Computed values

With PBEsol, we obtain for the (110) surface of Ag2PbBr4 (C2/m) (12.7 Å film) a mean distance to the nearest neighbour of 2.666 Å, a distance between the film's outermost nuclei of 11.38 Å and a shortest distance between two atoms of 2.589 Å.
Calculations on Cd4 Mg2 S3 Se3 (P2/m) with PBEsol+D3(BJ) yield a calculated gap between filled and empty levels of 0.000 eV.
Calculations on a neutral F interstitial in In2 N6 Sc3 Y1 (P3m1) (48-atom simulation cell) with mBEEF yield a calculated widest gap near the Fermi level of 0.302 eV and a calculated gap between filled and empty levels of 0.000 eV.
With BLYP, we obtain for a neutral vacant W site (site 2 of 2) in Al1 Mo3 N6 W2 (P3m1) (48-atom cell, μ_i = μ_i(pure element)) (remark: doubtful: it includes the strain energy of another functional's geometry) a formation energy of 0.7 eV.
With TPSSh, we obtain for a neutral vacant O site (site 1 of 12) in Al5 Cd1 Ga5 O16 (Cm) (27-atom simulation cell) a calculated widest gap near the Fermi level of 2.423 eV and a calculated gap between filled and empty levels of 2.423 eV.
With HSE06, we obtain for Al1 C2 Ti1 V3 Zn1 (Cm) a calculated band gap of 0.0 eV.
With r²SCAN+D3(BJ)-ATM, we obtain for a neutral vacant Lu site (site 4 of 4) in Lu4 O9 Sr3 (R3) (32-atom cell, μ_i = μ_i(pure element)) a formation energy of 13.0 eV.
Calculations on the (100) surface of Sr3As2 (Immm) (9.1 Å film) with GAM yield a work function of 3.0 eV.
With PBEsol, we obtain for a neutral vacant Ir site (site 1 of 5) in Co7 Ir5 (Pmm2) (supercell of 48 atoms, under iridium-rich conditions) a formation energy of 2.4 eV.
Calculations on the (11-20) surface of Cd1 Mg4 Te5 (R3m) (thickness t = 6.8 Å) with SCAN yield an ionization energy of 5.8 eV.
Calculations on Ta substituting for V in VAl4O7 (Cmcm) (1 in 4) with r2SCAN yield a lattice constant a of 12.70 Å, a lattice constant b of 7.223 Å, a lattice constant c of 5.985 Å, a mean distance from the doped site to its 5 nearest neighbours of 2.185 Å and a change in volume per atom of 0.312 %.
With PBEsol, we obtain for the (100) surface of melilite-type Ba2CuGe2O7 (thickness t = 12.7 Å) (remark: doubtful: two programs disagree under PBEsol) a magnetic moment of 0.1 μB per atom.
Calculations on Mn incorporated on the Fe sublattice in Fe4 W1 Zn1 (F-43m) (1 out of 16) with HSE06 yield a density of states within about 0.4 eV of the Fermi level of 0.446 states/eV per atom, a spin polarisation near the Fermi level of -5.81 %, a net spin moment of the cell of 33.89 μB and a largest spin moment on one atom of 3.126 μB.
Calculations on Na incorporated on the Nb sublattice in L21 NbCo2Al (1 out of 8) with r2SCAN yield a lattice constant a of 5.924 Å, a mean distance from the doped site to its 8 nearest neighbours of 2.663 Å and a change in volume per atom of -0.297 %.
Calculations on Bi1 Hf2 Sb1 Ti2 (I4mm) with PBEsol yield a volume of 20 Å³ per atom.
With LDA, we obtain for Ba1 Ge2 Ni1 (R-3m) a density of states within about 0.2 eV of the Fermi level of 0.438 states/eV per atom and a mean Fermi velocity of 5.157 10⁵ m/s.
Calculations on Sn incorporated on the Ta sublattice in Cu3 Ta1 Zn2 (P4/mmm) (1 out of 4) with r²SCAN+SOC yield a density of states within about 0.4 eV of the Fermi level of 0.340 states/eV per atom.
With r²SCAN+D3(BJ), we obtain for Nb1 S3 Se5 W3 (P3m1) a density of states within about 0.4 eV of the Fermi level of 0.244 states/eV per atom.
Calculations on a neutral Sc-on-Zn antisite in Pt1 Sc1 Zn1 (P31m) (27-atom cell, μ_i = μ_i(pure element)) with PBEsol yield a formation energy of -0.3 eV.
With r²SCAN+rVV10, we obtain for a neutral H interstitial in HfGeO4 (I41/amd) (36-atom cell) a net spin moment of the cell of 1 μB and a largest spin moment on one atom of 0.162 μB.
With WC, we obtain for As2 Ca3 Cd1 N2 Zn2 (Pm) (remark: doubtful: it includes the strain energy of another functional's geometry) a formation energy of -0.8 eV per atom.
Calculations on Ir10 La6 Pd2 Sb9 Sc3 (P2) (two solute atoms far from each other) with optB88-vdW (remark: doubtful: it includes the strain energy of another functional's geometry) yield an interaction energy of the pair (negative for attraction) of 0.284 eV.
With HSE06, we obtain for Ga substituting for Si in CaLa2Si2 (P4/mbm) (1 in 12) a density of states within about 0.4 eV of the Fermi level of 0.391 states/eV per atom.
With mBEEF, we obtain for a (110) film of La2Ti2O7 (about 12 Å thick (on the ordered crystal's own axes), with S for the outermost O) an ionization energy of 6.9 eV.
With HSE06, we obtain for Zn substituting for Ti in cubic TiS2 (Fd-3m) (1 in 16) a calculated widest gap near the Fermi level of 0.435 eV and a calculated gap between filled and empty levels of 0.000 eV. In the lab, undoped TiS2 (C6, P-3m1) shows an optical gap of 0.7 eV (298 K, Ti1+xS2, x near 0).
Calculations on the (101) surface of V5S4 (I4/m) (8.8 Å film) with PBEsol yield a work function of 3.8 eV.
With r²SCAN+rVV10, we obtain for As incorporated on the Se sublattice in Pd2 S3 Se1 (P2_1) (1 out of 4) a substitution energy of 0.1 eV.
Calculations on Al1 As1 Ga3 P2 Sb1 (P1) with PBEsol+D3(BJ) (remark: doubtful: it includes the strain energy of another functional's geometry) yield an energy of mixing from Ga3AlP2Sb2 and Ga3AlP2As2 in the Pm structure of 9.847 meV/atom.
With r²SCAN+rVV10+SOC, we obtain for a neutral Pd-on-Al antisite (10-fold site) in Al8 Pd4 Sr1 (C2/m) (26-atom cell, μ_i = μ_i(pure element)) a formation energy of -0.1 eV.
With MS-B86bl, we obtain for a neutral O interstitial in Pt2 S3 Se3 Ta1 (P3m1) (36-atom cell, μ_i = μ_i(pure element)) (remark: doubtful: it includes the strain energy of another functional's geometry) a formation energy of -0.4 eV.
With PET-MAD-S 1.6 (machine-learned potential), we obtain for Ba4 Ge9 Si2 Sn1 (Cm) a formation energy of -0.3 eV per atom.
Calculations on a thin film exposing the (001) face of Au2 Ni4 Si7 (t ≈ 8 Å, outermost Ni atoms replaced with Pt) with TM yield a calculated band gap of 0.0 eV.